We ran B3LYP-D4/C-PCM with 12 explicit outer waters on aqueous [Cr(C3H2O4)(OH)(H2O)3] (octahedral, quartet, ligand bound by 2 carboxyl O; ligand, in any protonation state: malonate) and found that its avg. d(Cr–O_carboxyl) is 1.961 Å, its mean bond length ⟨Cr–OH⟩ is 1.912 Å, its average Cr–OH₂ bond length is 2.048 Å, its number of hydrogen bonds donated to outer-sphere water molecules is 7 and its hydrogen-bond number NHB (donor: outer waters, acceptor: solute) is 6.